gas-phase formation of MoClF4 and BCl2F from MoF5 and BCl3 via ligand exchange by ωB97X-D3(BJ) → reaction entropy change ΔS at 298 K and a pressure of 1 bar 2.2 J/(mol K), zero-point energy correction to the reaction enthalpy 2.9 kJ/mol
CH3 adsorbed on Al-terminated Al3Ti(110) precovered with 17.9 Ti per nm², supercell area of 1.4 nm² by rev-vdW-DF2 (remark: the program warned about an electronic state) → shortest C–Ti bond length between adsorbate and surface 2.33 Å, longest C-H bond length in the adsorbate 1.12 Å
the reaction SiH3SiH* → SiH3* + SiH* on Si-terminated ZrSi2(021) (axes c < a < b) by r²SCAN+rVV10//rev-vdW-DF2 (remark: the same calculation in rev-vdW-DF2 missed its lab check; a bond is so stretched that an adsorbate may be little more than its pieces; the barrier may be far too high, as the path may not begin at the reactant's lowest pose; the path may not begin at the reactant's pose) → activation energy (E_a) relative to the adsorbed reactant state 0.53 eV
reaction Al(CH3CH(CH2)CH3)2Cl* → Al(CH3CH(CH2)CH3)Cl* + CH3CH(CH2)CH3* on Al/Cu-terminated η2-CuAl(001) (axes b < c < a) by harmonic transition-state theory on optB88-vdW//rev-vdW-DF2 (remark: the same calculation in rev-vdW-DF2 missed its lab check on barriers; no saddle was found on the path) → log₁₀ of the forward rate constant k_f (s⁻¹) at 200 °C 11.7, log₁₀ of the forward rate constant k_f (s⁻¹) at 300 °C 12.2, log₁₀ of the forward rate constant k_f (s⁻¹) at 400 °C 12.5, base-10 logarithm of the per-site reverse rate constant in s⁻¹ at 300 °C and unit coverages 10.4, log10 of the reactive sticking probability at 300 °C 0.0
rutile SnO2 (P42/mnm), Ru on Sn's site, charge +1, spin 3/2, about D2h symmetry, nucleus: O with 3 Sn at 2.05 to 2.07 Å, 3.62 Å from the atom with the most spin, mean of 4 alike by r²SCAN on HSE06 geometries (remark: in a test radical the isotropic part was over 25% off the all-electron value) → ¹⁷O A_iso -0.20 MHz, anisotropic part b of the ¹⁷O hyperfine interaction (A∥ = a_iso + 2b) -0.24 MHz
NiSi2 (Fm-3m), Ir on Si's site, rich limits set by the pure elements or spontaneous vacancies, ignoring other compounds by PBEsol on r²SCAN geometries (remark: not checked against measurements; may not be converged with the cell's size) → Ir impurity formation energy in the Ni-rich limit, referenced to bulk Ir -1.20 eV, Ir impurity formation energy in the Si-rich limit, referenced to bulk Ir -0.52 eV
4H-SiC (P63mc), F(C)–V(C) complex, one C(h) and one C(k) site, total magnetic moment 1 μB in charge state +2 and 0 μB in charge state +1, metastable configuration for charge +2 by hybrid DFT (HSE06) (remark: it has rearranged away from the named sites; such barriers missed their lab check, and real ones can be far lower) → Marcus barrier for electron capture in charge state +2 1.39 eV, nonradiative hole capture barrier in the Marcus approximation, charge state +1 before capture 0.00 eV
amorphous Ga-Zn oxide (Ga:Zn = 5:1), Ga atom (with a share of the trapped electrons; neighbours O at 1.85, 1.86 and 1.90 Å; nearest metal Ga at 2.39 Å; 3.2 Å from the defect) at interstitial H (charge -1; as a hydroxyl; nearest metals Ga at 2.5 Å, Ga at 2.5 Å, Ga at 2.5 Å, Zn at 2.6 Å and Ga at 3.2 Å) by DFT (r2SCAN) (remark: not checked against measurements; a learned potential made the glass; metals trap two of the electrons; without the cell's charged background, about 0.2 eV higher per unit of positive charge; with the core hole its sign may differ) → initial-state ΔBE(Ga 1s) vs. the Ga mean in the defect-free film -0.41 eV, defect-induced initial-state shift in the Ga 1s binding energy of the same atom -0.12 eV
O vacancy with added N near the amorphous SiO2/amorphous InGaZnO4 interface (model 2), at a depth of 0.5 Å in amorphous InGaZnO4 from interface 1 by hybrid DFT (HSE06) (remark: one site in one model; the passivant doesn't stay bonded at the defect) → spin-only total magnetic moment of the supercell, charge state +5 0.00 Bohr magnetons, nearest-neighbor distance of the N atom, to O, charge state +5 1.219 Å, IAO-based partial atomic charge on N at total charge +5 0.32 e
m-ZrO2, Ga(Zr)–N(O) complex, charge state +2, at the O site coordinated by 3 Zr at 2.05–2.16 Å by DFT (r2SCAN) (remark: such values missed their lab check, which had only other elements) → ΔE_B(Zr 3d) w.r.t. perfect bulk (initial-state approx., 1 atom, 2.7 Å from defect center) 0.40 eV, ΔE_B(Zr 3d) w.r.t. perfect bulk (initial-state approx., 1 atom, 3.4 Å from defect center) 0.50 eV, initial-state Zr 3d core-level shift (CLS) in binding energy vs. pristine bulk, mean over 2 atoms 3.7 Å from the defect centre 0.50 eV
H interstitial near the amorphous La2O3/amorphous SiO2 interface, d = 3.5 Å from interface 2 into a-SiO2, bonding: 1 O (q = +1), 1 Si (q = -1) by TASK (remark: one site in one model; not converged with the cell's size; its depth differs with its charge; the same calculation in HSE06 missed its lab check) → effective U for charge state 0 -4.04 eV
polar orthorhombic (Pca21) HfO2 with Ca on 3.12% of the cation sites and Nb on 6.25% of the cation sites, fully relaxed, one Hf29Nb2CaO64 SQS, uniform switching through the tetragonal P4_2/nmc structure by DFT (r2SCAN) (remark: not checked against measurements) → switching barrier E_b 68.4 meV per formula unit, energy of the switched state relative to the initial state, with the dopant sites unchanged -4.1 meV per formula unit, ferroelectric polarization P_s along c, half of the total reversal 2P_s 52.1 μC/cm²
amorphous Ga2O3, reaction Ga-O + HBr → Ga-Br + H-O of one molecule with one Ga-O bond, at one 1.84 Å bond picked as typical, with the attacked Ga bonded to 4 O, and the leaving O to 3 Ga at angles of 114° and 114° to the bond by PBE0-D3(BJ) on r²SCAN+rVV10 geometries (remark: a learned potential made the glass) → calculated zone-center band gap of the bare supercell before adding the molecule 4.52 eV
the gas-phase protolysis Hf(NH2)Cl3 + NH3 → Hf(NH2)2Cl2 + HCl by transition-state theory with Eckart tunneling on PBE0-D3(BJ)//ωB97X-D3(BJ) (remark: the same calculation in ωB97M-V missed its lab check on rates) → log10 rate constant (cm3 molecule-1 s-1, 100 °C, high-P limit) -25.4, log10 rate constant (cm3 molecule-1 s-1, 200 °C, high-P limit) -22.9, log10 rate constant (cm3 molecule-1 s-1, 300 °C, high-P limit) -21.1, log10 rate constant (cm3 molecule-1 s-1, 400 °C, high-P limit) -19.9
NbF5/NbSi2(10-12) (Si termination, CH3 precoverage 6.5 nm⁻²), supercell area of 1.53 nm² by r²SCAN+rVV10//rev-vdW-DF2 (remark: the same calculation in rev-vdW-DF2 missed its lab check on clean surfaces; the surface itself rearranges; an adsorbed state may be short-lived; a ligand has nearly left the adsorbed molecule; may include a further rebuilding of the surface; it binds differently on the clean surface) → adsorption energy difference from the bare surface (positive if weaker) 0.46 eV
InP (F-43m), ordered alloy with As substituting for 1 of 8 P atoms, electrically neutral F-43m cell of In8P7As, tensile test along [111], fully relaxed apart from the imposed strain by DFT (r2SCAN) → transverse strain ε_[1-10] under an applied tensile strain of 1% -0.2 %, transverse strain ε_[1-10] under an applied tensile strain of 2.5% -0.5 %, transverse strain ε_[1-10] under an applied tensile strain of 5% -1.0 %, transverse strain ε_[1-10] under an applied tensile strain of 7.5% -1.4 %, transverse strain ε_[1-10] under an applied tensile strain of 10% -1.7 %, transverse strain ε_[1-10] under an applied tensile strain of 12.5% -1.9 %